first reaction intermediate formed when HF breaks the In-P bond of In(OH)2(H2O)-PH2 (a model cluster for InP) in water, 4 further explicit waters, etchant at 1 mol/L, a path on which the metal first binds the new group; at this point: with the bond whole and no new group other than water on the metal by B3LYP-D4/C-PCM → d(In–P) for the bond to the leaving group 2.727 Å